- Cs2KTlF4 in Cm: GGA-PBEsol static dielectric constant 10.1
- AsGeSe in #52: r2SCAN+D3(BJ)-ATM calculated smallest direct gap 1.966 eV